Relaxed structures from a DFT study of these cases:
- an O vacancy with added F near the interface of SiO2 on GaN(1-100)
- an O vacancy near the interface of SiO2 on GaN(1-100)

They can include metastable forms and reference structures, such as a clean host or a free molecule. Learned potentials proposed many of the starting structures, and made any amorphous part.

A periodic cell (FGa80H4N80O70Si35, net moment 1 μB), relaxed in r2SCAN:
270
Lattice="12.7344 0 0 0 10.3688 0 -0.7418 0.9081 25.2844" pbc="T T T"
N 10.921 4.755 0.45
Ga 10.92 2.787 0.57
Ga 10.976 7.969 0.639
Ga 1.417 8.063 0.617
N 10.864 9.921 0.641
N 1.474 10.047 0.607
Ga 1.424 2.806 0.683
N 1.427 4.761 0.669
N 4.626 4.831 0.659
Ga 7.742 8.055 0.694
Ga 4.614 2.883 0.837
Ga 4.615 8.05 0.765
N 4.642 10.018 0.813
N 7.759 4.711 0.896
N 7.713 10.051 0.863
Ga 7.75 2.775 1.048
Ga 12.532 0.276 1.496
Ga 12.518 5.45 1.478
N 12.525 2.223 1.577
Ga 9.404 5.433 1.633
Ga 3.004 5.485 1.586
N 2.976 7.429 1.629
N 9.371 7.379 1.619
N 12.58 7.403 1.597
Ga 9.366 0.237 1.717
Ga 3.005 0.291 1.689
N 2.992 2.241 1.699
N 9.432 2.183 1.718
Ga 6.182 5.478 1.729
N 6.189 7.413 1.733
Ga 6.159 0.283 1.838
N 6.12 2.222 1.877
Ga 12.532 2.849 3.414
N 2.994 4.83 3.436
N 12.53 4.812 3.359
Ga 12.555 8.035 3.429
N 12.543 9.997 3.373
Ga 9.404 2.85 3.53
Ga 2.978 2.872 3.511
N 6.165 4.824 3.55
N 9.391 4.805 3.475
Ga 2.975 8.036 3.479
Ga 9.375 8.011 3.472
N 2.984 9.992 3.496
N 9.366 9.965 3.523
Ga 6.155 2.876 3.645
Ga 6.18 8.03 3.556
N 6.168 9.976 3.617
Ga 1.375 5.45 4.343
Ga 10.983 0.248 4.383
Ga 1.369 0.267 4.369
N 1.37 2.223 4.385
N 10.987 2.203 4.415
Ga 7.794 5.447 4.42
Ga 10.986 5.447 4.379
Ga 4.556 5.463 4.427
N 1.386 7.401 4.402
N 4.555 7.407 4.434
N 7.794 7.391 4.433
N 10.982 7.398 4.394
Ga 4.551 0.265 4.462
Ga 7.788 0.258 4.459
N 4.541 2.218 4.474
N 7.801 2.215 4.451
Ga 10.961 2.848 6.242
Ga 1.37 2.853 6.22
N 1.376 4.81 6.197
N 10.962 4.804 6.222
Ga 1.387 8.034 6.246
Ga 10.974 8.029 6.241
N 1.377 9.988 6.21
N 10.965 9.981 6.224
Ga 4.558 2.858 6.285
Ga 7.788 2.851 6.279
N 4.566 4.811 6.259
N 7.782 4.804 6.255
Ga 4.555 8.035 6.275
Ga 7.779 8.03 6.27
N 4.555 9.984 6.277
N 7.776 9.981 6.279
N 2.953 2.207 7.144
Ga 2.957 5.449 7.149
N -0.201 2.206 7.165
N 6.177 2.21 7.155
N 9.379 2.207 7.183
Ga -0.198 5.443 7.167
Ga 6.178 5.443 7.159
Ga 9.379 5.438 7.169
N -0.181 7.395 7.209
N 2.961 7.399 7.205
N 6.162 7.393 7.167
N 9.386 7.389 7.166
Ga -0.193 10.62 7.163
Ga 2.953 10.623 7.162
Ga 6.163 10.623 7.161
Ga 9.381 10.621 7.162
Ga -0.216 2.847 8.993
Ga 2.956 2.848 8.96
Ga 6.176 2.85 8.981
Ga 9.364 2.844 9.02
N -0.212 4.804 9.011
N 2.954 4.805 8.978
N 6.18 4.802 8.994
N 9.371 4.794 9.008
Ga 6.152 8.027 9.005
Ga 9.385 8.027 8.998
N -0.2 9.975 8.995
N 2.953 9.979 8.989
N 6.153 9.976 8.981
N 9.368 9.981 8.992
Ga -0.173 8.027 9.067
Ga 2.956 8.036 9.061
N 4.564 2.19 9.829
N 1.377 2.186 9.867
N 7.758 2.213 9.922
Ga 7.781 5.416 9.934
Ga 1.378 5.464 9.927
Ga 4.564 5.451 9.869
N 7.773 7.367 9.858
Ga 1.381 10.59 9.944
Ga 4.552 10.601 9.895
Ga 7.749 10.628 9.869
Ga 10.954 10.617 9.923
N 10.945 2.209 9.956
Ga 10.937 5.42 9.978
N 4.556 7.398 9.97
N 10.962 7.375 9.969
N 1.405 7.408 10.09
Ga 1.387 2.876 11.645
Ga 4.541 2.856 11.616
Ga 7.775 8.029 11.648
N 1.366 4.838 11.738
N 4.561 4.811 11.668
N 4.525 9.955 11.71
N 7.73 9.974 11.667
N 10.948 9.958 11.739
Ga 7.73 2.838 11.771
Ga 10.952 2.853 11.798
N 7.795 4.779 11.785
N 10.907 4.802 11.838
Ga 4.57 8.023 11.834
Ga 10.955 8.007 11.794
N 1.379 9.938 11.768
Ga 1.407 8.019 12.027
N 2.966 2.228 12.512
N 6.085 2.135 12.596
N -0.143 2.157 12.624
N 9.336 2.151 12.636
Ga 6.152 5.373 12.638
N 6.243 7.329 12.605
Ga 6.133 10.539 12.634
Ga 9.322 10.588 12.603
Ga 2.992 5.409 12.664
N 9.313 7.412 12.666
Ga -0.204 10.555 12.711
Ga 2.965 10.617 12.711
Ga -0.208 5.378 12.775
Ga 9.326 5.427 12.847
N -0.246 7.331 12.938
N 3.09 7.374 13.093
H 9.328 2.434 13.618
Si 2.958 2.847 14.165
Si 5.827 2.793 14.206
O 2.974 4.435 14.167
O 6.038 4.374 14.154
O 6.066 9.537 14.166
O 9.152 9.776 14.198
H 2.887 10.291 14.188
Si 0.073 2.771 14.258
O -0.152 4.354 14.281
Si 6.346 7.965 14.251
Si 9.195 8.18 14.268
O -0.253 9.627 14.291
Si 12.125 8.088 14.544
O 9.327 4.98 14.629
O 1.554 2.315 14.791
O 4.365 2.309 14.77
O 5.178 7.074 14.938
Si 3.602 7.491 14.869
O 7.801 7.608 14.898
O 11.655 1.937 15.025
O 10.578 7.74 14.957
O 6.926 2.038 15.099
O 3.658 8.924 15.667
O 2.765 6.474 15.802
O 0.116 7.426 15.816
Si 9.25 4.632 16.204
Si 11.311 2.25 16.569
Si 7.162 2.499 16.628
O 10.378 3.54 16.602
O 7.838 3.948 16.601
O 10.619 0.982 17.274
O 8.028 1.32 17.26
O -0.021 2.547 17.29
O 9.428 5.811 17.297
Si 3.836 9.151 17.279
O 5.766 2.586 17.426
Si 2.711 6.416 17.433
Si -0.003 7.551 17.442
O 2.691 10.239 17.651
O 0.264 9.119 17.751
O 1.183 6.567 17.948
O 3.588 7.683 17.935
O 5.225 9.63 17.982
O 3.343 5.081 18.074
Si 9.285 1.015 18.186
O 11.372 7.163 18.207
Si 1.395 9.917 18.573
Si 9.982 6.463 18.666
Si 0.386 2.423 18.844
O 9.114 9.948 18.83
Si 5.597 2.577 19.029
O 1.558 3.453 19.067
O 0.816 0.909 19.194
O 8.825 7.462 19.2
O 9.395 2.184 19.301
Si 2.987 4.077 19.299
O 4.064 2.887 19.382
O 6.557 3.746 19.618
Si 5.605 9.948 19.556
O 6.003 1.146 19.655
O 1.892 8.902 19.709
O 11.904 2.89 19.777
Si 8.526 8.888 19.876
O 10.272 5.521 19.976
O 6.917 9.104 20.048
Si 10.549 2.336 20.432
O 4.301 9.704 20.511
O 2.915 4.821 20.724
Si 2.998 8.783 20.871
O 10.862 0.854 20.962
O 3.609 7.309 21.006
Si 6.626 4.419 21.082
O 8.034 5.169 21.304
O 5.401 5.441 21.307
O 9.4 9.043 21.254
Si 9.653 4.989 21.393
O 10.035 3.415 21.514
Si 3.845 5.827 21.552
O 12.058 8.959 21.816
Si 10.695 9.865 21.817
F 6.431 3.205 22.075
O 2.088 9.132 22.155
O 10.257 5.749 22.73
Si 0.607 9.276 22.801
O 3.374 5.776 23.117
O 0.305 10.859 23.131
O 10.476 10.4 23.324
O 2.629 0.87 23.837
O 8.223 0.923 23.82
O 7.966 4.425 23.942
O 5.72 6.175 23.937
O 5.431 11.148 23.863
Si 9.892 6.51 24.128
O 8.287 6.833 24.06
O 0.644 8.421 24.172
Si 9.79 1.097 24.285
Si 1.099 1.29 24.262
Si 4.168 6.471 24.342
O 10.262 2.621 24.371
O 0.806 2.856 24.366
Si 7.162 5.75 24.448
O 10.558 7.935 24.373
Si 4.018 1.328 24.492
Si 6.836 1.296 24.528
O 3.893 8.038 24.477
H 6.846 8.692 24.483
O 3.989 2.921 24.556
O 6.703 2.891 24.725
H 0.718 6.012 24.988

A periodic cell (FGa80H4N80O70Si35, charge +1), relaxed in r2SCAN:
270
Lattice="12.7344 0 0 0 10.3688 0 -0.7418 0.9081 25.2844" pbc="T T T"
N 10.923 4.761 0.446
Ga 10.967 2.804 0.612
Ga 10.97 7.986 0.606
Ga 1.418 8.077 0.61
N 10.871 9.95 0.612
N 1.488 10.062 0.594
Ga 1.43 2.823 0.683
N 1.427 4.777 0.669
N 4.613 4.859 0.672
Ga 4.607 8.065 0.749
Ga 7.756 8.081 0.662
N 4.652 10.039 0.777
N 7.724 10.154 0.8
Ga 4.597 2.922 0.861
N 7.76 4.704 0.912
Ga 7.754 2.815 1.242
Ga 12.551 0.283 1.499
Ga 12.525 5.466 1.485
N 12.547 2.23 1.594
Ga 2.991 5.506 1.603
Ga 9.416 5.463 1.631
N 2.978 7.45 1.622
N 9.367 7.409 1.603
N 12.567 7.419 1.572
Ga 3.009 0.303 1.684
Ga 9.392 0.255 1.711
N 9.456 2.2 1.732
N 2.994 2.253 1.7
Ga 6.17 5.513 1.733
N 6.207 7.451 1.7
Ga 6.151 0.287 1.829
N 6.105 2.226 1.887
Ga 12.547 2.862 3.432
N 2.993 4.842 3.439
N 12.532 4.825 3.356
Ga 12.554 8.044 3.42
N 12.548 10.005 3.363
Ga 2.977 2.884 3.521
N 6.166 4.84 3.539
N 9.395 4.822 3.464
Ga 9.377 8.024 3.473
Ga 2.977 8.051 3.48
N 2.992 10.006 3.484
N 9.368 9.978 3.504
Ga 9.43 2.87 3.567
Ga 6.187 8.043 3.55
N 6.177 9.989 3.597
Ga 6.144 2.892 3.675
Ga 1.376 0.274 4.372
Ga 10.99 0.254 4.385
N 1.377 2.23 4.389
N 7.805 2.231 4.443
N 11.002 2.21 4.423
Ga 1.376 5.462 4.353
Ga 4.555 5.477 4.434
Ga 7.797 5.461 4.425
Ga 10.991 5.462 4.386
N 1.386 7.413 4.39
N 4.562 7.42 4.42
N 7.796 7.404 4.423
N 10.982 7.41 4.384
Ga 4.556 0.273 4.462
Ga 7.794 0.27 4.458
N 4.539 2.226 4.476
Ga 1.375 2.86 6.231
N 1.377 4.817 6.196
N 7.785 4.812 6.248
N 10.964 4.812 6.218
Ga 1.388 8.041 6.246
Ga 10.976 8.037 6.245
N 1.381 9.995 6.203
N 10.968 9.988 6.216
Ga 4.559 2.866 6.297
Ga 7.792 2.86 6.288
Ga 10.969 2.856 6.258
N 4.569 4.819 6.255
Ga 4.559 8.042 6.275
Ga 7.782 8.038 6.272
N 4.561 9.991 6.268
N 7.779 9.99 6.268
N 2.956 2.212 7.144
Ga 2.957 0.259 7.165
Ga 6.167 0.26 7.163
Ga 9.384 0.258 7.165
N -0.195 2.211 7.167
N 6.181 2.216 7.151
N 9.382 2.213 7.179
Ga -0.196 5.45 7.174
Ga 9.382 5.446 7.175
Ga 2.96 5.456 7.154
Ga 6.181 5.45 7.165
N -0.18 7.402 7.203
N 2.965 7.406 7.196
N 6.166 7.4 7.16
N 9.388 7.396 7.161
Ga -0.19 10.625 7.166
Ga 9.366 2.848 9.026
Ga -0.212 2.85 9.001
Ga 2.959 2.852 8.966
Ga 6.179 2.853 8.986
N -0.211 4.808 9.009
N 2.958 4.809 8.975
N 6.184 4.805 8.992
N 9.373 4.798 9.005
Ga 6.154 8.03 9.008
Ga 9.387 8.03 9.002
N -0.199 9.979 8.992
N 2.955 9.982 8.985
N 6.156 9.978 8.975
N 9.369 9.984 8.987
Ga -0.171 8.031 9.071
Ga 2.958 8.039 9.062
N 4.568 2.192 9.826
N 1.38 2.188 9.866
N 7.76 2.215 9.92
Ga 7.784 5.418 9.94
Ga 1.381 5.468 9.929
Ga 4.568 5.453 9.874
N 7.775 7.369 9.856
Ga 1.383 10.592 9.947
Ga 4.554 10.603 9.897
Ga 7.751 10.629 9.872
Ga 10.955 10.619 9.926
N 10.947 2.212 9.953
Ga 10.939 5.423 9.982
N 4.558 7.4 9.964
N 10.964 7.378 9.968
N 1.406 7.412 10.086
Ga 1.39 2.878 11.647
Ga 4.544 2.855 11.619
N 1.369 4.841 11.735
N 4.566 4.81 11.669
Ga 7.774 8.026 11.651
N 4.526 9.954 11.706
N 7.731 9.971 11.665
N 10.948 9.959 11.738
Ga 7.731 2.837 11.774
Ga 10.954 2.855 11.801
N 7.799 4.778 11.787
N 10.91 4.803 11.838
Ga 4.571 8.023 11.835
Ga 10.955 8.008 11.8
N 1.378 9.941 11.767
Ga 1.407 8.022 12.032
N 2.968 2.228 12.51
N 6.086 2.132 12.593
N -0.142 2.161 12.62
N 9.338 2.15 12.633
Ga 6.155 5.368 12.647
N 6.242 7.324 12.603
Ga 6.134 10.536 12.635
Ga 9.321 10.587 12.605
Ga 2.994 5.41 12.664
N 9.312 7.408 12.668
Ga -0.204 10.558 12.713
Ga 2.966 10.618 12.711
Ga -0.205 5.385 12.774
Ga 9.331 5.422 12.855
N -0.245 7.336 12.944
N 3.088 7.376 13.086
H 9.331 2.434 13.616
Si 2.962 2.848 14.164
Si 5.831 2.783 14.207
O 2.986 4.436 14.165
O 6.06 4.362 14.162
O 6.058 9.531 14.164
O 9.144 9.773 14.198
H 2.889 10.287 14.187
Si 0.076 2.779 14.252
O -0.137 4.364 14.277
Si 6.34 7.959 14.251
Si 9.188 8.177 14.269
O -0.263 9.635 14.294
O 9.347 4.952 14.633
Si 12.118 8.095 14.553
O 1.554 2.317 14.785
O 4.367 2.305 14.769
O 5.168 7.069 14.934
Si 3.592 7.492 14.864
O 7.795 7.601 14.896
O 11.645 1.961 15.015
O 10.571 7.737 14.959
O 6.921 2 15.09
O 3.65 8.922 15.669
O 2.74 6.479 15.787
O 0.101 7.449 15.838
Si 9.291 4.61 16.211
Si 11.334 2.257 16.569
Si 7.169 2.436 16.622
O 10.497 3.615 16.646
O 7.927 3.839 16.608
O 10.574 1.004 17.227
O 7.965 1.218 17.282
O 0.026 2.439 17.284
O 9.369 5.811 17.296
Si 3.815 9.136 17.282
O 5.773 2.598 17.412
Si 2.688 6.408 17.417
Si -0.031 7.537 17.464
O 2.656 10.206 17.662
O 0.219 9.099 17.823
O 3.577 7.662 17.93
O 3.314 5.062 18.044
O 1.166 6.555 17.95
O 5.199 9.626 17.99
Si 9.264 0.971 18.166
O 11.346 7.116 18.222
Si 1.38 9.885 18.61
Si 9.944 6.433 18.666
Si 0.398 2.379 18.849
O 9.169 9.897 18.82
Si 5.596 2.584 19.011
O 1.549 3.43 19.09
O 8.801 7.428 19.24
O 0.831 0.88 19.259
O 9.363 2.135 19.293
Si 2.974 4.077 19.284
O 4.07 2.907 19.381
O 5.992 1.155 19.647
O 6.565 3.746 19.615
Si 5.598 9.957 19.552
O 11.88 2.868 19.725
O 1.904 8.866 19.735
Si 8.526 8.876 19.873
O 10.211 5.462 19.968
O 6.922 9.127 20.038
Si 10.543 2.295 20.393
O 4.307 9.716 20.531
O 2.906 4.847 20.701
O 10.885 0.821 20.929
Si 3.015 8.781 20.892
Si 6.604 4.363 21.097
O 3.658 7.321 21.052
O 9.385 9.04 21.267
Si 9.657 4.921 21.396
O 8.024 5.056 21.433
O 5.395 5.394 21.356
O 10.044 3.35 21.51
Si 3.839 5.819 21.557
O 12.052 8.947 21.829
Si 10.692 9.855 21.804
F 6.351 3.112 22.048
O 2.097 9.13 22.179
O 10.302 5.673 22.729
Si 0.606 9.272 22.8
O 3.341 5.766 23.123
O 0.312 10.857 23.136
O 10.467 10.431 23.305
O 2.645 0.948 23.806
O 5.465 0.917 23.827
O 8.259 1.104 23.758
O 7.621 4.088 24.018
O 5.678 6.142 23.956
O 8.267 6.551 23.96
Si 9.893 6.453 24.101
Si 1.103 1.313 24.248
O 0.611 8.416 24.174
Si 9.839 1.159 24.264
Si 4.124 6.474 24.341
O 10.418 7.937 24.326
O 10.295 2.686 24.378
O 0.802 2.876 24.364
H 6.955 8.718 24.437
Si 4.022 1.389 24.482
Si 6.876 1.355 24.475
Si 7.079 5.646 24.472
O 3.895 8.049 24.462
O 4.063 2.979 24.577
O 6.772 3.098 24.713
H 0.719 6.031 24.989

A periodic cell (FGa80H4N80O70Si35, charge -1), relaxed in r2SCAN:
270
Lattice="12.7344 0 0 0 10.3688 0 -0.7418 0.9081 25.2844" pbc="T T T"
Ga 10.85 2.8 0.494
N 10.939 4.772 0.479
N 4.647 4.8 0.646
Ga 1.422 8.057 0.622
N 10.855 9.898 0.646
N 1.459 10.04 0.617
Ga 1.421 2.794 0.673
N 1.436 4.753 0.665
Ga 7.737 7.979 0.745
Ga 10.984 7.954 0.654
Ga 4.653 2.839 0.795
Ga 7.833 2.79 0.755
Ga 4.636 8.041 0.761
N 4.642 10.01 0.832
N 7.707 9.937 0.901
N 7.751 4.801 0.956
Ga 12.51 0.286 1.481
N 12.501 2.23 1.545
Ga 12.526 5.446 1.475
Ga 3.026 5.467 1.559
N 2.987 7.416 1.617
N 9.396 7.365 1.649
N 12.596 7.4 1.61
Ga 9.34 0.219 1.704
Ga 3.008 0.291 1.683
N 2.999 2.238 1.686
N 9.411 2.158 1.678
Ga 9.41 5.424 1.666
Ga 6.185 0.318 1.817
N 6.178 2.252 1.827
Ga 6.174 5.465 1.756
N 6.162 7.395 1.774
Ga 12.521 2.845 3.381
N 3 4.832 3.429
N 12.537 4.81 3.364
Ga 12.559 8.039 3.428
N 12.538 10 3.372
Ga 9.38 2.834 3.476
Ga 2.985 2.872 3.489
N 9.398 4.791 3.504
Ga 2.981 8.032 3.464
Ga 9.38 8.014 3.479
N 2.981 9.989 3.495
N 9.364 9.964 3.528
Ga 6.173 2.875 3.589
N 6.16 4.821 3.581
Ga 6.176 8.044 3.562
N 6.167 9.989 3.613
Ga 1.381 5.449 4.328
Ga 1.367 0.27 4.354
Ga 4.553 0.272 4.446
Ga 7.785 0.262 4.45
Ga 10.979 0.254 4.371
N 1.367 2.226 4.37
N 7.799 2.214 4.448
N 10.974 2.206 4.396
Ga 7.795 5.444 4.418
Ga 10.992 5.441 4.378
Ga 4.555 5.464 4.427
N 1.393 7.402 4.402
N 4.55 7.41 4.446
N 7.795 7.393 4.441
N 10.989 7.395 4.403
N 4.551 2.222 4.457
Ga 10.957 2.849 6.218
Ga 1.37 2.856 6.199
N 1.379 4.813 6.195
N 10.966 4.805 6.23
Ga 1.39 8.038 6.236
Ga 10.977 8.033 6.236
N 1.377 9.992 6.207
N 10.965 9.986 6.223
Ga 4.563 2.861 6.261
Ga 7.788 2.855 6.26
N 4.562 4.814 6.267
N 7.783 4.807 6.264
Ga 4.552 8.042 6.271
Ga 7.78 8.033 6.265
N 4.555 9.99 6.275
N 7.775 9.984 6.282
Ga 6.162 0.26 7.15
N 2.954 2.213 7.135
Ga 2.956 5.452 7.144
Ga -0.193 0.256 7.152
Ga 2.953 0.261 7.15
Ga 9.38 0.258 7.152
N -0.203 2.211 7.156
N 6.178 2.215 7.152
N 9.379 2.212 7.179
Ga -0.193 5.446 7.16
Ga 6.177 5.447 7.152
Ga 9.382 5.441 7.163
N -0.177 7.399 7.211
N 2.96 7.404 7.211
N 6.161 7.398 7.169
N 9.389 7.393 7.169
Ga 2.957 2.854 8.947
Ga -0.215 2.852 8.978
Ga 6.176 2.856 8.97
Ga 9.365 2.85 9.008
N -0.21 4.809 9.012
N 2.953 4.811 8.98
N 6.18 4.809 8.996
N 9.373 4.8 9.01
Ga 6.152 8.034 8.998
Ga 9.386 8.034 8.991
N -0.199 9.981 8.993
N 2.953 9.986 8.987
N 6.153 9.983 8.979
N 9.369 9.988 8.992
Ga -0.171 8.033 9.059
Ga 2.956 8.042 9.055
N 4.565 2.198 9.828
N 1.377 2.192 9.863
N 7.758 2.221 9.92
Ga 7.781 5.423 9.925
Ga 1.378 5.469 9.923
Ga 4.564 5.458 9.863
N 7.774 7.374 9.858
Ga 1.381 10.597 9.936
Ga 4.552 10.609 9.886
Ga 7.749 10.636 9.86
Ga 10.956 10.624 9.915
N 10.947 2.216 9.953
Ga 10.939 5.426 9.97
N 4.555 7.405 9.97
N 10.964 7.381 9.968
N 1.405 7.414 10.092
Ga 1.387 2.881 11.638
Ga 4.543 2.864 11.611
Ga 7.775 8.039 11.641
N 1.365 4.844 11.738
N 4.561 4.819 11.666
N 4.526 9.964 11.707
N 7.73 9.983 11.663
N 10.951 9.966 11.738
Ga 7.731 2.847 11.763
Ga 10.954 2.859 11.791
N 7.795 4.788 11.783
N 10.908 4.808 11.837
Ga 4.571 8.032 11.828
Ga 10.956 8.015 11.788
N 1.38 9.945 11.766
Ga 1.406 8.024 12.019
N 2.967 2.237 12.511
N 6.088 2.145 12.602
N -0.141 2.163 12.626
N 9.338 2.16 12.633
Ga 6.152 5.383 12.631
N 6.244 7.339 12.603
Ga 6.134 10.548 12.628
Ga 9.322 10.596 12.594
Ga 2.993 5.417 12.658
N 9.313 7.424 12.663
Ga -0.202 10.558 12.71
Ga 2.966 10.625 12.706
Ga -0.209 5.381 12.773
Ga 9.326 5.438 12.837
N -0.246 7.334 12.937
N 3.092 7.38 13.092
H 9.329 2.44 13.616
Si 5.826 2.806 14.208
Si 2.959 2.858 14.161
O 2.972 4.446 14.164
O 6.033 4.387 14.15
Si 6.347 7.976 14.247
O 6.067 9.549 14.164
O 9.152 9.788 14.193
H 2.889 10.305 14.185
Si 0.076 2.774 14.258
O -0.16 4.357 14.282
Si 9.195 8.192 14.262
O -0.241 9.626 14.293
Si 12.126 8.087 14.543
O 9.322 5.012 14.625
O 1.558 2.326 14.795
O 4.364 2.322 14.773
O 5.182 7.086 14.938
Si 3.603 7.496 14.865
O 7.801 7.623 14.897
O 11.677 1.927 15.035
O 10.576 7.755 14.956
O 6.914 2.063 15.122
O 3.654 8.931 15.661
O 2.773 6.478 15.802
O 0.106 7.406 15.813
Si 9.237 4.648 16.194
Si 11.297 2.248 16.567
Si 7.156 2.547 16.644
O 10.321 3.504 16.559
O 7.804 4.009 16.592
O 10.623 0.968 17.269
O 8.047 1.386 17.271
O -0.067 2.606 17.319
O 9.464 5.801 17.303
Si 3.833 9.162 17.273
Si 2.721 6.419 17.434
Si -0.002 7.539 17.44
O 5.777 2.628 17.469
O 2.683 10.247 17.637
O 0.263 9.111 17.725
O 1.191 6.562 17.943
O 3.591 7.693 17.928
O 5.22 9.647 17.973
O 3.357 5.087 18.077
Si 9.296 1.042 18.193
O 11.386 7.152 18.23
Si 1.383 9.917 18.554
Si 9.984 6.463 18.681
O 9.076 9.981 18.832
Si 0.387 2.436 18.857
O 1.607 3.416 19.043
Si 5.637 2.594 19.077
O 0.785 0.904 19.161
O 8.822 7.481 19.161
O 9.453 2.217 19.292
Si 3.007 4.091 19.315
O 4.114 2.933 19.444
Si 5.597 9.95 19.553
O 6.017 1.14 19.663
O 6.633 3.716 19.691
O 1.883 8.906 19.688
O 11.952 2.906 19.845
Si 8.514 8.893 19.865
O 10.236 5.535 20.005
O 6.901 9.089 20.037
Si 10.573 2.349 20.461
O 4.282 9.72 20.49
O 2.886 4.854 20.724
Si 2.982 8.795 20.861
O 10.854 0.853 20.966
O 3.597 7.326 20.989
Si 6.626 4.446 21.136
O 5.392 5.475 21.227
O 9.399 9.034 21.23
Si 9.652 5.002 21.445
O 8.03 5.186 21.411
O 10.033 3.425 21.529
Si 3.846 5.848 21.543
O 12.051 8.951 21.809
Si 10.687 9.856 21.818
O 2.066 9.14 22.133
F 6.384 3.29 22.176
O 10.281 5.76 22.757
Si 0.593 9.276 22.806
O 3.425 5.783 23.11
O 0.273 10.853 23.134
O 10.444 10.368 23.318
O 5.793 6.068 23.922
O 5.354 10.936 23.854
O 2.594 11.142 23.861
O 8.184 11.211 23.851
O 8.306 6.934 24.053
Si 9.885 6.522 24.156
O 0.663 8.42 24.17
Si 9.752 1.056 24.292
Si 1.085 1.268 24.271
O 10.261 2.566 24.344
Si 4.256 6.435 24.343
O 0.797 2.834 24.357
O 8.097 4.428 24.368
O 10.616 7.921 24.398
Si 6.755 1.119 24.545
Si 3.997 1.263 24.483
O 3.855 2.856 24.513
Si 7.268 5.779 24.505
O 3.982 8.005 24.484
H 6.783 8.62 24.542
O 6.42 2.633 24.747
H 0.719 6.007 24.985
